DFT results

Task: estimate the rev-vdW-DF2 result for IrO₃ adsorbed on the Ir(111) surface.
Answer: shortest Ir(adsorbate)–Ir(surface) bond length 2.57 Å, shortest interfacial O–Ir bond, adsorbate O to surface Ir 1.99 Å and longest Ir-O bond length in the adsorbate 1.86 Å

Q: What does rev-vdW-DF2 give for Ir(CH3C(O)CHC(CH2)O)(acac) adsorbed on Al/Ir-terminated IrAl(110) (acac: acetylacetonate)?
A: The shortest Ir(adsorbate)–Ir(surface) bond length is 2.60 Å, the shortest interfacial Ir–Al bond, adsorbate Ir to surface Al is 2.83 Å, the shortest interfacial C–Ir bond, adsorbate C to surface Ir is 2.19 Å, the shortest interfacial C–Al bond, adsorbate C to surface Al is 2.43 Å, the shortest interfacial O–Al bond, adsorbate O to surface Al is 1.86 Å and the longest C-C bond length in the adsorbate is 1.51 Å.